DFT results

With r²SCAN+rVV10, we obtain for MnNa4Np3Se8 in R-3m a Bader volume averaged over Na sites of 9.5 Å3, a Bader volume averaged over Mn sites of 13.6 Å3, a Bader volume averaged over Np sites of 21.1 Å3 and a Bader volume averaged over Se sites of 36.2 Å3.

Calculations on Na3SrEu2BiSb2 in Amm2 with r²SCAN+rVV10 yield a size of the spin moment per europium atom with spin-orbit interaction included of 6.93 μB.